DFT results

Crystal & Case & Functional & Remark & Adsorption energy (negative if bound) [eV] \\
\hline
AlMe3 adsorbed on bare Mo(110) & coverage 0.89 per nm², intact & rev-vdW-DF2 & the same calculation in r2SCAN+rVV10 missed its lab check; counts from the monomer, though the vapour can be largely dimers; at best metastable, as a reacted form is lower in r2SCAN+rVV10 & -1.86 \\
SiMe4 adsorbed on hydroxylated α-Al2O3(0001), with 15.3 bridging OH per nm² & 0.73 intact molecules per nm² & r²SCAN+rVV10 & not checked against measurements & -0.44 \\
HfCp2Cl2 adsorbed on amorphous SiO2 with 4.1 Si-CH3 per nm² & 0.69 intact molecules per nm² & rev-vdW-DF2//r²SCAN+rVV10 & not checked against measurements; one small patch, and a learned potential made the glass & -0.65 \\
MgCp2 adsorbed on hydroxylated monoclinic HfO2(-111), with 2.3 terminal OH and 2.3 bridging OH per nm² & 0.76 intact molecules per nm² & r²SCAN+rVV10 & not checked against measurements; partly dissociated, with a bond stretched by over 18% & -1.77 \\
EtOH adsorbed on bare Si(100), with buckled dimers (p(2×2)) & 0.85 intact molecules per nm² & rev-vdW-DF2//r²SCAN+rVV10 & the same calculation in r2SCAN+rVV10 missed its lab check & -1.14 \\
HBr on an otherwise clean Ru(0001) surface & 0.99 intact molecules per nm² & r²SCAN+rVV10 & this method missed its lab check; at best metastable, as a reacted form is lower in r2SCAN+rVV10 & -0.59 \\